Computed values

1. Sn5Se6 (space group C2/m), (010) surface, 18.4 Å film: HISS calculated band gap E<sub>g</sub> 0.00 eV
2. MgPd<sub>6</sub>Ga<sub>8</sub>, (10-11) film, film thickness ~12 Å, plane indexed on the ordered lattice, Al replacing the outermost Ga atoms: HSE06 calculated band gap E<sub>g</sub> 0.00 eV